Computed values

With HSE06 on r²SCAN+rVV10 geometries, we obtain for a Pca2_1 ZrO2 (001) slab in vacuum (6 cation layers) (polar axis c, with 1 × (3 O replaced by 2 N) on each face per 27 Å² cell, faces named by its polarization as cut) (remark: not checked against measurements; the film left that phase as it relaxed, and what it became depends on the search; rough, as the bare film leaves this phase) a net energy cost per swap of 3 O in the bare film for 2 N, supplied by NH3 with loss of H2O (negative if downhill) of 4.890 eV.
With r²SCAN+rVV10, we obtain for a Pca2_1 Hf0.5Zr0.5O2 (011) slab in vacuum (8 cation layers) ([001] polar axis, Hf and Zr on alternating atomic planes, HCl adsorbed on both surfaces at 3 per 37 Å² each) (remark: not checked against measurements; includes the effect of the field from its faces' net charge; it may have no barrier to the lower form; rough, as the bare film leaves this phase; only metastable) an integral adsorption energy per HCl, starting from the uncovered film (negative for exothermic uptake) of -1.223 eV.
With one-shot HSE06 on r²SCAN+rVV10 orbitals and geometries, we obtain for a free-standing (011) film of 8 cation layers cut from polar orthorhombic (Pca21) HfO2 (polar axis c, with 1 H2O taken up on each face per 37 Å² cell) (remark: the same calculation in r2SCAN+rVV10 missed its lab check; includes the effect of the field from its faces' net charge; rough, as the bare film leaves this phase) an integral adsorption energy per H2O, starting from the uncovered film (negative for exothermic uptake) of -0.925 eV.